compound & theory & remark & material density [g/cm3] \\
\hline
amorphous Ge38In10Se52 & r²SCAN+rVV10 & a learned potential made the glass & 5.04 \\